First-principles data

| Crystal | System | Method | Remark | E_seg,min (from a bulk Mo substitutional site, negative if bound) [eV] |
|---|---|---|---|---|
| Ar at the Σ9 (114)[1-10] symmetric tilt grain boundary in bcc Mo | one solute atom per 0.84 nm² | PBEsol | the same calculation in r2SCAN missed its lab check | -2.23 |